DFT results

With rev-vdW-DF2//r2SCAN+rVV10, we obtain for the etch step (*N)(*O)2Si(NH2) + HF(g) + NH3(g) → (*N)(*O)SiF(NH2) + *OH + NH3(g) (HF breaking the Si-O back bond, with NH3 as the proton's relay) on amorphous Si2N2O surface with 1.7 NH2/nm², 3.4 OH/nm² and 3.4 NH/nm² (Si site with initial bond lengths Si-O 1.63, 1.64 Å and Si-N 1.71, 1.72 Å, breaking the 1.63 Å bond, 1.18 nm² cell) (remark: r2SCAN+rVV10 missed its lab check on barriers; a better way to the gas may need less; a higher saddle may lie on the way; a proton is already shared or passed in the adsorbed state; its edge-sharing tetrahedra may be unusually reactive; one patch of a glass that a learned potential made; one site of one small amorphous model; other bonds change too; the saddle covers only a later part of the step; the surface is metastable, as it has a lower form) a largest forward energy span between any two states of the reaction profile, including desorption of 1.40 eV.

Calculations on the etch step *Ga + *AsH + HF(g) + NH3(g) → *Ga-F + *AsH-H + NH3(g) (HF splitting its H-F bond over Ga and AsH, with NH3 as the proton's relay) on GaAs(110), with one OH on each top Ga and one H on each top As (1.35 nm² cell) with HSE06-D3(BJ)//r2SCAN+rVV10 (remark: not checked against measurements; a better way to the gas may need less; other bonds change too; the surface is metastable, as it has a lower form) yield an effective activation energy Ea,eff (largest uphill climb from any state to a later one, desorption included) of 2.61 eV.

With RPBE on rescaled rev-vdW-DF2 geometries, we obtain for F diffusion into the Al-terminated θ-CuAl2(001) surface (weakest-bound of 7 F adatoms per supercell (9.6 atoms/nm²), from its preferred subsurface site in the top 2.15 Å to its preferred site 2.15 to 5 Å below the surface, others still adsorbed) (remark: not checked against measurements; the layer reconstructs the surface, and other reconstructions may be lower; a whole plane shifted sideways, so it may depend on the slab's size; metastable, as a structure with a displaced host atom lies lower; a lower minimum on the outer side makes the barrier from there higher; the saddle leads to a state with a displaced host atom) an energy barrier for the entire pathway, neglecting zero-point vibrational energy of 0.61 eV.

With rev-vdW-DF2//r2SCAN+rVV10, we obtain for the etch step (*Ge)2(*GeH)Ge• + F2(g) → (*Ge)2(*GeH)GeF + F(g) (the dangling bond taking F from F2) on Ge(100)-(2×1), with one H on each dimer atom (1.28 nm² cell) (remark: r2SCAN+rVV10 missed its lab check on barriers; no saddle was found; other bonds change too; semilocal DFT tends to lower or remove radicals' barriers) a largest forward energy span between any two states of the reaction profile, including desorption of 3.54 eV.